Calculated properties

[r2SCAN] MgBa2H6 [P-3m1]: total magnetic moment per atom = 0.00 μ_B/atom